{"formula": "tetragonal Ca2Ir4Si3Zn", "sg": "P-4m2", "xc": "PET-OMAD-S (machine-learned potential)", "formation energy [eV per atom]": -0.80}
{"formula": "orthorhombic As2Pd5Sn", "sg": "Immm", "case": "on the lattice of Ni5SnAs2", "xc": "r²SCAN+rVV10", "density of states within about 0.2 eV of the Fermi energy [states/eV per atom]": 0.354}
{"formula": "cubic lead zirconate titanate 50/50 (Pb2ZrTiO6)", "sg": "Fm-3m", "xc": "r²SCAN+rVV10", "formation energy [eV per atom]": -2.72}
{"formula": "Pd5AuBi4", "sg": "Immm", "xc": "MACE-MPA-0 (machine-learned potential)", "lowest zone-centre optic mode frequency (negative when imaginary) [cm^-1]": 13.29}
{"formula": "orthorhombic Co3Fe8Ni3Pt2", "sg": "Amm2", "xc": "r2SCAN", "remark": "doubtful: it includes the strain energy of another functional's geometry", "formation energy [eV per atom]": -0.10}
{"formula": "tetragonal ferric antimonate (FeSbO4)", "sg": "I41md", "xc": "r²SCAN+rVV10", "net spin moment [μ_B/atom]": 0.00}
{"formula": "trigonal CdHg3Te8Zn4", "sg": "P3m1", "xc": "SevenNet-0 (machine-learned potential)", "atomic volume [Å³ per atom]": 32.9}
{"formula": "tetragonal CoNbPt2", "sg": "P4/mmm", "xc": "SevenNet-0 (machine-learned potential)", "bulk modulus B0 [GPa]": 252}
{"formula": "rhombohedral O3PbZn", "sg": "R3c", "case": "on the lattice of ZnMoO3", "xc": "PBEsol", "calculated energy gap [eV]": 0.00}
{"formula": "KMn2F7", "sg": "Cmmm", "xc": "PBEsol", "atomic volume [Å³ per atom]": 13.2}
{"formula": "tetragonal As4BeCdPb2", "sg": "I-4", "xc": "PET-OMAD-S (machine-learned potential)", "lowest zone-centre optic mode frequency (negative when imaginary) [cm^-1]": 43.17}
{"formula": "monoclinic Ag3BiSe4", "sg": "Pc", "xc": "HSE06", "density of states within about 0.4 eV of the Fermi energy [states/eV per atom]": 0.477}